Calculated properties

compound & case & method & result \\
\hline
hydroxylated monoclinic ZrO2(001), with 7.5 bridging OH per nm², after replacing 5.6 OH per nm² by Cl & 1.07 nm² cell & rev-vdW-DF2//r²SCAN+rVV10 & ΔE$_{vac}$ vs. the unmodified surface (referenced to the potential deep in the slab) 0.90 eV \\
MoF$_6$/fluorinated rutile-SnO$_2$(110) (F_t 4.7 nm⁻², F_br 4.7 nm⁻²) & non-dissociative adsorption, θ = 0.78 nm⁻² & r²SCAN+rVV10 & E$_{def}$(surface) 0.01 eV; adsorbate distortion energy 0.01 eV; interaction energy of the deformed adsorbate and surface -0.41 eV; nonlocal dispersion contribution to the adsorption energy -0.26 eV \\